First-principles data

- (2×2)-O_fcc/Ir(111) at θ_O = 0.25, surface O atom (bonded to Ir, and to C and Si of the adsorbate; 1.1 Å above the adsorbate-free surface's top heavy atom) beside reacted SiMe3(NMe2) (split into C4H12NSi (on Ir and O) and CH3 (on O)), surface concentration Γ = 0.98 nm⁻²: r2SCAN+rVV10 (remark: other products may be lower) O–Ir bond length 2.38 Å, substrate–adsorbate bond distance d(O–C) 1.44 Å, substrate–adsorbate bond distance d(O–Si) 1.67 Å